Computed values

1. ErZrCo2 (space group Fm-3m), -3% biaxial strain in the (110) plane: PBEsol ρ_calc 9.956 g/cc, average nearest-neighbor distance 2.673 Å, shortest Co–neighbor distance in the first coordination shell 2.669 Å, longest center-to-vertex distance in the Co coordination polyhedron 2.798 Å, strain along the (110) plane normal 2.951 %
2. ordered Mg0.5Zn0.5O (space group Cm), +1.6% biaxial strain in the (001) plane: r²SCAN longest center-to-vertex distance in the Zn coordination polyhedron 2.006 Å, strain along the (001) plane normal -1.770 %
3. Ag2F3 (space group P4/mmm): AM05 (remark: doubtful: it includes the strain energy of another functional's geometry) total-energy difference E − E_R-3c 35.96 meV atom⁻¹
4. Ag9Au (space group P4/m): LDA (VWN) calculated band-gap energy 0.0 eV